{"compound": "monoclinic NiS6Ta2", "space_group": "C2/m, No. 12", "method": "r2SCAN+rVV10", "zz component of the Ni electric-field-gradient tensor in its principal axis system [×10²¹ V/m²]": -8.23, "electric field gradient asymmetry η at the nickel nucleus": 0.16, "magnitude of CQ(Ni) [MHz]": 32.2, "highest ν_NQR(Ni) [MHz]": 16.2, "zz component of the Ta electric-field-gradient tensor in its principal axis system [×10²¹ V/m²]": -14.2, "electric field gradient asymmetry η at the tantalum nucleus": 0.55}
{"compound": "Cu6Se2S", "space_group": "C2/m", "method": "r2SCAN", "zz component of the Se electric-field-gradient tensor in its principal axis system [×10²¹ V/m²]": 16.9, "electric field gradient asymmetry η at the selenium nucleus": 0.74, "zz component of the S electric-field-gradient tensor in its principal axis system [×10²¹ V/m²]": -10.8, "electric field gradient asymmetry η at the sulfur nucleus": 0.21, "magnitude of CQ(S) [MHz]": 18.1, "highest ν_NQR(S) [MHz]": 9.14}